First-principles data

r2SCAN+rVV10 gives the reaction AsH3(g) → AsH2* + H* (dissociative adsorption) at the two atoms of one dimer (bare Ge and bare Ge) on clean germanium (001) surface with a 2×1 reconstruction (2.56 nm² simulation cell) a product-state bond length of the newly formed As–Ge bond of 2.45 Å and a product-state bond length of the newly formed H–Ge bond of 1.54 Å.